{"formula": "otherwise clean 2×1-reconstructed Si(001) with one P atom at the closest like top site that shares no bond with the site", "case": "reaction H* + H* → H2(g) (recombinative desorption) at neighbouring atoms of two dimers in one row (Si-H and Si-H), surface supercell of 2.36 nm²", "xc": "HSE06-D3(BJ)//r²SCAN+rVV10", "remark": "not checked against measurements; a bare dimer is flat rather than buckled in some state", "overall reaction energy, products separated [eV]": 1.94, "pre-desorption reaction energy (to adsorbed products) [eV]": 2.10}
{"formula": "adsorbate-free cubic-phase TaN(100) with structural distortion", "case": "F atom (bonded to Ta of the surface; one of 2 alike) of reacted octafluorocyclobutane (split into C4F6 (on Ta) and 2 × F (on Ta)), adsorbed at an areal density of 0.65/nm²", "xc": "PBEsol ΔSCF on r²SCAN+rVV10 geometries", "remark": "its lab check passed, but had no case like this; the thin slab distorts; the surface is metastable, as it has a lower form; the slab is probably too thin, so it may be 0.4 eV off; other products may be lower", "fluorine 1s electron binding energy below the Fermi level after calibration against a single experimental peak [eV]": 684.37}
{"formula": "the gas-phase ion-pair formation e⁻ + SiH3(Me-amd) → SiH2(Me-amd)⁺ + H⁻ + e⁻", "case": "Me-amd: N,N'-dimethylacetamidinato", "xc": "r²SCAN-D4//ωB97X-D3(BJ)", "remark": "not checked against measurements", "reaction threshold energy from thermochemistry at 0 K [eV]": 7.52}
{"formula": "amorphous InGaO_x (In/Ga = 3/1)", "case": "Ga atom (bonded to 5 O; 3.28 Å from the defect) at interstitial H (charge -1; as a hydroxyl; nearest metals In at 2.7 Å, In at 2.7 Å, In at 2.7 Å, Ga at 2.8 Å and In at 3.2 Å)", "xc": "DFT-r2SCAN", "remark": "such values missed their lab check; a learned potential made the glass; metals trap two of the electrons, and in HSE06 such forms are almost never as stable as charge +1; includes a lasting rearrangement of the glass", "C_Q (e²qQ/h) of ⁷¹Ga [MHz]": -19.5, "EFG asymmetry parameter η": 0.53}
{"formula": "ordered Hf0.5Zr0.5O2", "sg": "No. 7", "case": "pair made of the hydrogen interstitial and the hydrogen interstitial (H(i)–H(i)), 0 charge state, polar o-phase, Hf and Zr ordered on alternate (001) planes", "xc": "DFT-r2SCAN", "remark": "such values missed their lab check, which had only other elements", "initial-state chemical shift of the zirconium 3d binding energy for one atom 2.2 Å from the centre of the defect, referenced to the perfect lattice [eV]": 0.17, "initial-state chemical shift of the zirconium 3d binding energy for one atom 3.0 Å from the centre of the defect, referenced to the perfect lattice [eV]": 0.01, "initial-state chemical shift of the zirconium 3d binding energy for one atom 4.1 Å from the centre of the defect, referenced to the perfect lattice [eV]": -0.13}
{"formula": "N2H4 on Pt(111)", "xc": "rev-vdW-DF2", "remark": "this method missed its lab check", "surface binding energy of the adsorbate, Eb (negative if bound) [eV]": -1.53, "formation energy referenced to gas-phase NH3 and H2 [eV]": 0.36}
{"formula": "titanium–tantalum neutral-atom pair in isolation", "case": "lowest electronic state found, relative to the separated-atom limit", "xc": "scalar-relativistic PBE0", "remark": "not checked against measurements; lacks spin-orbit coupling, which matters here", "interaction energy ΔE_int at 1.6 Å [eV]": 2.591, "interaction energy ΔE_int at 1.8 Å [eV]": -1.261, "interaction energy ΔE_int at 2 Å [eV]": -1.980}
{"formula": "bare wz-ZnO(10-10)", "case": "ligand transfer O* + Hhfac → O-H* + hfac*, which hands hfac to a top Zn atom (originally bonded to 3 O), cell area 1.34 nm²", "xc": "HSE06-D3(BJ)//r²SCAN+rVV10", "remark": "not checked against measurements", "E_ads before reaction (negative = bound) [eV]": -1.12, "product energy with respect to the separated reactants [eV]": -2.31, "reaction energy (from the separated reactants to the product, in the surface's lowest form found) [eV]": -2.46}
{"formula": "amorphous Si3N4 (NH2: 4.3 nm⁻², NH: 4.3 nm⁻²)", "case": "C atom (bonded to 3 H and C; one of 3 alike) of intact adsorbed GaEt3, adsorbed at an areal density of 0.86/nm²", "xc": "r²SCAN ΔSCF on r²SCAN+rVV10 geometries", "remark": "its lab check passed, but had no case like this; one small patch, and a learned potential made the glass; the surface is metastable, as it has a lower form", "C 1s XPS binding energy referred to the vacuum level of the surface before adsorption and calibrated to a single measured peak [eV]": 288.65}
{"formula": "amorphous In-Ga-Zn oxide (In:Ga:Zn = 2:1:2)", "case": "O atom (bonded to 2 In, 1 Ga and 1 Zn; 2.96 Å from the defect) at interstitial H (charge -1; as a hydroxyl; nearest metals Ga at 2.3 Å, In at 2.4 Å, Zn at 2.7 Å, In at 2.7 Å and Zn at 2.8 Å)", "xc": "LAK on r²SCAN geometries", "remark": "such values missed their lab check; a learned potential made the glass; it may ionize in a larger cell; metals trap two of the electrons, and in HSE06 such forms are almost never as stable as charge +1", "¹⁷O quadrupolar coupling constant C_Q [MHz]": -1.69}
{"formula": "Si(100)-(2×1) with Cl-saturated dimers (1 Cl on each dimer Si)", "case": "one impact of a neutral 50 eV Ar atom, incident along the normal, on a line that passes 0.51 Å from Cl 1.9 Å above the top and 0.27 Å from Si at the top, slab at 0 K", "xc": "DFT-r2SCAN", "remark": "not checked against measurements; one trajectory, not a mean", "net impact-induced energy change after slab relaxation, counting departed species at rest and taking the unimpacted slab plus free projectile as zero [eV]": 6.50}
{"formula": "one Pt atom on free-standing nanoporous graphene with a pore made by removing one carbon hexagon, its 6 rim atoms replaced by O", "xc": "HSE06+rVV10 on r²SCAN+rVV10 geometries", "remark": "not checked against measurements", "Eb for penetration through the sheet, from the landing site [eV]": 2.20}
{"formula": "amorphous InZnO_x (In/Zn = 1/3)", "case": "O atom (bonded to 2 In and 2 Zn at 1.96 to 2.18 Å), pristine structure from quench run 4", "xc": "DFT-r2SCAN", "remark": "such values missed their lab check; a learned potential made the glass", "¹⁷O quadrupolar coupling constant C_Q [MHz]": -2.91, "EFG asymmetry parameter η": 0.83}
{"formula": "the gas-phase dissociative ionization e⁻ + ZnMe(NEt2) → ZnMe + NEt2⁺ (rearranged) + 2 e⁻", "xc": "ωB97M-V//ωB97X-D3(BJ)", "remark": "not checked against measurements", "reaction threshold energy from thermochemistry at 0 K [eV]": 8.15}
{"formula": "gaseous RhOBr⁻", "case": "anion of: bromooxorhodium", "xc": "ωB97M-V//ωB97X-D3(BJ)", "multiplicity of the most stable spin state": 4}
{"formula": "a-InGaZnO4 at a low density of 5.53 g/cm³", "case": "O atom (bonded to 2 In and 2 Zn; 2.98 Å from the defect) at interstitial H (charge -1; as H on metal; nearest metals Zn at 1.7 Å, Zn at 1.9 Å, Zn at 2.1 Å, Ga at 2.7 Å and Zn at 2.7 Å)", "xc": "LAK on r²SCAN geometries", "remark": "such values missed their lab check; a learned potential made the glass; usually not the lowest form at this charge", "¹⁷O quadrupolar coupling constant C_Q [MHz]": 3.37}
{"formula": "Al/Ta-codoped Hf0.5Zr0.5O2 in the antipolar Pbca phase, 3.12 cation% Al and 3.12 cation% Ta", "case": "zero pressure, one Hf15Zr15AlTaO64 SQS", "xc": "HSE06 on r²SCAN+rVV10 geometries", "remark": "not checked against measurements", "ΔE_HOMO relative to the polar Pca2_1 phase, aligned at the anions [eV]": -0.09, "conduction band minimum relative to that of the polar Pca21 phase (aligned at the anions) [eV]": -0.10}
{"formula": "amorphous InGaO_x (In/Ga = 1/1)", "case": "O atom (neighbours In at 2.18 Å (which has 6 O), In at 2.21 Å (6 O), In at 2.28 Å (7 O), In at 2.30 Å (6 O)), pristine, quenched model 4, 1 eV broadening, energies calibrated against the measured ZnO peak", "xc": "r²SCAN with half a core hole", "remark": "not checked against measurements; a learned potential made the glass", "O K-edge absorption intensity at the top of peak 1 of 3 (as a cross section) [Mb]": 1.23, "O K-edge absorption cross section at the 2nd of 3 peaks [Mb]": 1.09, "O K-edge XANES intensity at the top of peak 3 of 3 (as a cross section) [Mb]": 0.39}
{"formula": "zinc-blende GaAs", "sg": "F-43m", "case": "Au on Ga's site, charge -2, no free-carrier scattering, 1e20 defects/cm³", "xc": "PBEsol (partly with r²SCAN force constants) + T-matrix and Boltzmann transport", "remark": "the same calculation in r2SCAN missed its lab check on dopants that give free carriers; the defect's scattering is probably a little low; from a small supercell, whose images affect the defect strongly", "average phonon-defect scattering rate at 0.5 THz [ns⁻¹]": 0.11, "average phonon-defect scattering rate at 1 THz [ns⁻¹]": 36, "average phonon-defect scattering rate at 1.5 THz [ns⁻¹]": 27, "average phonon-defect scattering rate at 2 THz [ns⁻¹]": 42, "average phonon-defect scattering rate at 3 THz [ns⁻¹]": 57, "average phonon-defect scattering rate at 4 THz [ns⁻¹]": 26}
{"formula": "gas-phase dissociation AlMe2(AsH3)⁺ → AlMe(AsH3) + CH3⁺", "xc": "ωB97M-V//ωB97X-D3(BJ)", "remark": "not checked against measurements", "dissociation energy (T = 0 K) [eV]": 6.53}
{"formula": "amorphous In-Ga-Zn oxide (In:Ga:Zn = 3:1:1)", "case": "O atom (bonded to 2 In and 1 Ga; 2.53 Å from the defect) at interstitial H (charge -1; as a hydroxyl; nearest metals Ga at 2.5 Å, In at 2.7 Å, In at 3.0 Å, In at 3.0 Å and In at 3.3 Å)", "xc": "LAK on r²SCAN geometries", "remark": "such values missed their lab check; a learned potential made the glass; it may ionize in a larger cell; metals trap two of the electrons, and in HSE06 such forms are almost never as stable as charge +1; includes a lasting rearrangement of the glass; the sign means little, as η is near 1", "¹⁷O quadrupolar coupling constant C_Q [MHz]": -3.38}
{"formula": "α-SnO", "sg": "P4/nmm", "case": "K on Sn's site", "xc": "DD-RSH-CAM", "remark": "this method missed its lab check", "highest stable charge state [e]": 0.00, "lowest stable charge state [e]": -1}
{"formula": "gaseous Hf(NH2)(NMe2)", "case": "name: amido(dimethylamido)hafnium", "xc": "ωB97M-V//ωB97X-D3(BJ)", "remark": "not checked against measurements", "vertical IE [eV]": 6.33, "IP_ad [eV]": 6.12}
{"formula": "tetragonal rutile tin dioxide", "case": "pair made of nitrogen substituting for oxygen and a missing oxygen atom (N(O)–v(O)), in the q = +1 charge state", "xc": "DFT-r2SCAN", "mean Bader charge on 2 Sn atoms at 4.6 Å from the defect centre [e]": 2.57, "q_Bader(O) for one atom 5.5 Å from the defect center [e]": -1.29}